First-principles data

Task: estimate the transition-state theory on rev-vdW-DF2//r2SCAN+rVV10 (no better than guessing on published processes) result for the initial uptake of MoCl5 after the inhibitor butyl(dimethylamino)dimethylsilane (100 Pa; a full layer wherever it stays) on bare W(110) surface versus an amorphous Si₃N₄ surface with 4.3 NH₂ per nm² and 4.3 NH per nm² (precursor partial pressure 10 Pa) (remark: this method missed its lab check on sticking probabilities; first steps on ideal surfaces, not a film's selectivity; one patch of a glass that a learned potential made; the limits are for a further step that takes 1 s or no time; the slab has a lower form; this approach missed its lab check on selectivity; uptake on Si3N4 may be too high; uptake on W(110) is rough).
Answer: lower limit of the common logarithm of the W(110)-to-Si₃N₄ uptake-rate ratio at 550 °C 0.4 and upper bound of log_10(r_W(110)/r_Si₃N₄), r = uptake rate, at 550 °C 1.4